First-principles data

[rev-vdW-DF2//r²SCAN+rVV10] Ge(111)-H surface, neutral S atom on Ge's site, surface supercell of 1.25 nm² (remark: r2SCAN+rVV10 missed its lab check; includes a rearrangement of the surface; the dopant has lost some of that site's bonds): segregation energy from the eighth atomic layer to the top atomic layer (negative if favourable) = -0.60 eV
[r²SCAN+rVV10] c(4×4)β reconstruction of clean GaAs(001), neutral S atom on As's site, surface supercell of 1.28 nm² (remark: this method missed its lab check; may include the trapping of the dopant's carrier): segregation energy from the eighth atomic layer to the top atomic layer (negative if favourable) = 0.16 eV, segregation energy from the eighth atomic layer to the fourth atomic layer (negative if favourable) = -0.57 eV, segregation energy from the eighth atomic layer to the sixth atomic layer (negative if favourable) = -0.13 eV
[r²SCAN+rVV10] H-saturated diamond(111), neutral As atom on C's site, surface supercell of 0.88 nm² (remark: this method missed its lab check; a carrier lies partly on the slab's underside; includes a rearrangement of the surface; its electronic state is in doubt; other bonds change too): segregation energy from the eighth atomic layer to the top atomic layer (negative if favourable) = -3.78 eV